Simulation summary

compound & symmetry & case & theory & remark & lowest optical phonon at the zone centre (negative if imaginary) [cm⁻¹] \\
\hline
Cd$_3$IrTa$_4$ & #47 & - & SevenNet-0 (machine-learned potential) & doubtful: it relaxed to a cell whose proportions differ from the given one's by over 8% & -39.43 \\
GaLi$_2$Ba & #166 & - & PET-OMAD-S (machine-learned potential) & - & 57.97 \\
Ti4NiAu3 & P4/mmm & - & MACE-MPA-0 (machine-learned potential) & - & 43.03 \\
Cu$_6$SrF$_8$ & #148 & - & PET-MAD-S 1.6 (machine-learned potential) & - & 67.90 \\
BiInNaCs & #160 & - & PET-OMat-S (machine-learned potential) & - & 36.30 \\
NiCo$_5$Fe$_2$ & #139 & - & r²SCAN & - & 132.2 \\
GeSi$_8$C & #160 & - & GGA-PBEsol & - & 68.05 \\
SnCd$_4$O$_5$ & #139 & - & MACE-MPA-0 (machine-learned potential) & - & -190.7 \\
Ir$_4$Cr$_3$ & #139 & - & PET-OMat-S (machine-learned potential) & - & 37.28 \\
Au$_8$Pt & #139 & - & PET-OMAD-S (machine-learned potential) & - & 73.58 \\
C$_{24}$H$_{22}$N$_2$O$_4$ & #2 & - & PET-OMat-S+D3(BJ) (machine-learned potential) & - & 38.56 \\
MnLiNa$_2$H$_6$ & #164 & - & MACE-MPA-0 (machine-learned potential) & - & 124.5 \\
CdPt$_6$Sc & #123 & - & GGA-PBEsol & - & 82.23 \\
Cu$_5$Ta & #12 & - & GGA-PBEsol & - & 83.22 \\
hcp Cu & P63/mmc & +4.5% biaxial strain in the (0001) plane & MACE-MPA-0 (machine-learned potential) & - & 117.6 \\
Cs4InCuAs2 & C2/m & - & PET-OMAD-S (machine-learned potential) & - & -71.94 \\
ZnIrY$_2$ & #123 & - & GGA-PBEsol & - & 99.16 \\
ordered Ba$_{0.5}$Ca$_{0.5}$Zn & #160 & - & PET-MAD-S 1.6 (machine-learned potential) & - & 62.13 \\
FeNi9Cu2 & P4/mmm & - & PET-OMat-S (machine-learned potential) & - & 107.2 \\
Al$_3$InNSb$_3$ & #25 & - & r²SCAN & - & -82.75 \\
ZnSn$_2$PbTe$_4$ & #10 & - & PET-OMat-S (machine-learned potential) & - & -59.22 \\
ZrPb$_5$BaO$_8$ & #71 & - & MACE-MPA-0 (machine-learned potential) & - & -216.5 \\
RuTiZrPb$_3$O$_9$ & #38 & - & MACE-MPA-0 (machine-learned potential) & - & -83.04 \\
Pb$_9$SnSi$_2$ & #115 & - & PET-OMAD-S (machine-learned potential) & - & 15.83 \\
C$_5$H$_{12}$N$_2$S & #14 & 0.5 GPa & HSE06+D3(BJ) & doubtful: the cell isn't fully relaxed & 41.58 \\
InBa$_3$O & #221 & - & MACE-MPA-0 (machine-learned potential) & - & 44.17 \\
Sc$_3$LaO$_6$ & #148 & - & MACE-MPA-0 (machine-learned potential) & - & 70.06 \\
MnNaCs$_2$ClF$_5$ & #107 & - & PET-OMat-S+D3(BJ) (machine-learned potential) & - & 13.61 \\
Al3PAs2 & I-4m2 & on the lattice of Ga3PAs2 & GFN1-xTB (tight binding) & - & 74.07 \\
ordered La$_2$S$_{0.5}$Se$_{2.5}$ & #71 & - & PET-OMAD-S (machine-learned potential) & - & -30.01 \\
In5GaSb6 & C222 & - & PET-MAD-S 1.6 (machine-learned potential) & - & 44.24 \\
AlCo$_7$ & #225 & - & SevenNet-0 (machine-learned potential) & - & 103.1 \\